Computed values

Formula  Symmetry  System  Theory  Remark  Result
2H-MoSSe  -  -  rev-vdW-DF2  -  heat of formation -0.9 eV atom⁻¹
InSbSeTe2  C2  -  SevenNet-l3i5 (machine-learned potential)  -  heat of formation -0.2 eV atom⁻¹
Zr6SiAs2  P-62m  -  AM05  -  mean density of states in a window of roughly ±0.2 eV centred on EF 0.364 states/eV per atom
BaPtBiO6  P312  -  mTASK  -  mean density of states in a window of roughly ±0.2 eV centred on EF 0.869 states/eV per atom
Co3Ni4  I4/mmm  +2.4% uniaxial strain along [001]  r²SCAN  -  mean density of states in a window of roughly ±0.2 eV centred on EF 0.933 states/eV per atom; spin polarization near the Fermi level -72.80 %; maximum atom-resolved spin moment 1.928 μB
Ce2N2Cl5  Cmmm  external pressure of 2 GPa  HSE  -  calculated bandgap 0.0 eV
MgHgSn2Sb4  I-4  -  SG4  -  heat of formation 0.0 eV atom⁻¹
CsSrH3  Pm-3m  uniaxial [001] strain of +2%  r²SCAN  without LO-TO splitting  highest phonon wavenumber at q = 0 (without LO–TO splitting) 1055 cm-1
CClP  I4mm  external pressure of 1.5 GPa  PET-OMAD-S+D3(BJ) (machine-learned potential)  -  elastic stiffness constant C11 9.61 GPa; elastic stiffness constant C12 21.98 GPa; elastic stiffness constant C13 7.84 GPa; elastic stiffness constant C33 40.89 GPa; elastic stiffness constant C44 -3.65 GPa
C2H2N4O12  P21/c  +1.2% (010) biaxial strain  r2SCAN+D3(BJ)  -  energy difference ΔE with respect to the unstrained lattice 0.188 meV/atom; average of the two in-plane principal stresses (tension taken as positive) 0.207 GPa
Cs2CdZnF6  P4/mmm  P4/mmm order with 67% unlike pairs  HSE  -  energy difference ΔE with respect to the Fm-3m ordered configuration 7.131 meV/atom
CrRuP  Pnma  external pressure of 7.5 GPa  LDA (VWN)  -  maximum atom-resolved spin moment 2.311 μB
La3Pt2Ge2  Immm  in the La3Ni2Ge2 lattice  r²SCAN  -  mean distance to the closest neighbouring atom 2.735 Å; mean bond length between the Pt site and its 3 nearest neighbours 2.522 Å
HfTiAu2  C2/m  uniaxial [100] strain of +3.6%  PBEsol+DMFT  -  largest long-lived d-shell local moment in the paramagnetic state 0.895 μB; largest instantaneous d-shell magnetic moment 1.821 μB; mass enhancement m*/m 1.788
Ba3ScAlO6  Cmmm  -  HSE  -  heat of formation -3.1 eV atom⁻¹
MgLa2HfO6  R3  -  r²SCAN  -  median energy of optical excitations 8.952 eV
Mn3IrRhTe8  Cm  external pressure of 4 GPa  LDA  -  mean density of states in a window of roughly ±0.4 eV centred on EF 0.725 states/eV per atom; spin polarization near the Fermi level -10.61 %; maximum atom-resolved spin moment 2.833 μB
InGaAlN3  I4mm  -  PET-MAD-S 1.6 (machine-learned potential)  -  lowest zone-centre optic mode frequency (negative when imaginary) 101.9 cm-1
LiNbTe2  P63/mmc  -  WC  without LO-TO splitting  highest phonon wavenumber at q = 0 (without LO–TO splitting) 355 cm-1
Co4Au5  I4/mmm  -  SevenNet-0 (machine-learned potential)  -  atomic volume 15 Å³/atom
RbTl2TaSe4  I-42m  -  HSE  -  calculated minimum direct energy gap 2.936 eV; direction-averaged hole mass mh (harmonic mean) 0.531 m₀
Sc5Ag4Si  P4/mmm  -  GGA-PBEsol  -  compression modulus 93 GPa
GaAlSe2  P-6m2  -3% (0001) biaxial strain  MACE-MPA-0+D3(BJ) (machine-learned potential)  -  energy difference ΔE with respect to the unstrained lattice 18.02 meV/atom; average of the two in-plane principal stresses (tension taken as positive) -4.262 GPa
Ru7Ni  Pmmm  -  GGA-PBEsol  -  ρ_calc 12.18 g/cm3; mean distance to the closest neighbouring atom 2.621 Å; a-axis lattice constant 2.651 Å; cell parameter along the b axis 5.273 Å; length of lattice vector c 7.470 Å; mean bond length between the Ru site and its 8 nearest neighbours 2.639 Å